{"formula": "Co3Rh", "sg": "No. 187", "xc": "RPBE", "density of states within about 0.4 eV of the Fermi level [states/eV per atom]": 1.081, "spin polarisation near the Fermi level [%]": -38.01, "largest spin moment on one atom [μB]": 1.855}